Simulation summary

crystal; space group; theory; birefringence at 248 nm on HSE06's bands; refractive index at 248 nm on HSE06's bands
MgMo3S4; P-1, no. 2; HSE06; 0.275; 2.68
ordered Mg0.25Cd0.75Te; Amm2, no. 38; HSE06; 0.078; 3.45
CuSe4TlY2; Cmcm, no. 63; HSE06; 0.497; 2.81
pyroxene-type BiGaO3; -; HSE06; 0.464; 2.74
Cu2Se4SiSr; I222, no. 23; HSE06; 0.279; 2.88
Ag2SeSnTe2; Cmc2_1, no. 36; HSE06; 0.296; 2.53
AgAsIn2S2; I-4m2, no. 119; HSE06; 0.205; 2.85
ordered Mg0.25Hg0.5Cd0.25Se; I-42m, no. 121; HSE06; 0.215; 2.46
GdSeF; P4/nmm; HSE06; 0.092; 3.17
CdCu2Se3SiTe; Cm, no. 8; HSE06; 0.178; 2.84
Ag2BInS4; I-4, no. 82; HSE06; 0.001; 2.63
FMnPSr; P4/nmm, no. 129; HSE06; 0.315; 2.11